Calculated properties

INaO<sub>2</sub> (No. 15) by r2SCAN => average electron effective mass 0.55 m_e
Ca<sub>2</sub>CoRuSn<sub>4</sub> (No. 38), +1% biaxial strain in the (001) plane by HISS+SOC (remark: doubtful: the cells may be in different spin or electronic states, so their differences needn't come from the stated change) => density of states N(E) averaged over approximately E<sub>F</sub> ± 0.2 eV 0.444 states/eV per atom
CoGa<sub>4</sub>Pd<sub>3</sub>Sr<sub>2</sub> (No. 115) by mBEEF => density of states N(E) averaged over approximately E<sub>F</sub> ± 0.2 eV 0.464 states/eV per atom, spin polarization near the Fermi level 5.24 %, maximum atom-resolved spin moment 1.681 μB
AlFe<sub>3</sub> (No. 225), -2% biaxial strain in the (111) plane by PET-OMat-S (machine-learned potential) => mean atomic volume 11.3 A^3/atom
AlIn<sub>5</sub>P<sub>5</sub>Sb (No. 156), -1% uniaxial strain along [1-100] by vdW-DF2 => mean atomic volume 28.8 A^3/atom
AgAuIn4 (Amm2) by MACE-MPA-0 (machine-learned potential) => maximum phonon frequency at Γ (simulation cell) 138.6 cm⁻¹
CoGeIrV (No. 99) by BLYP+SOC => density of states N(E) averaged over approximately E<sub>F</sub> ± 0.2 eV 1.222 states/eV per atom
Au<sub>2</sub>CuIn (No. 225) by HSE06 (remark: doubtful: it includes the strain energy of another functional's geometry) => ΔE relative to Pmmn 10.35 meV per atom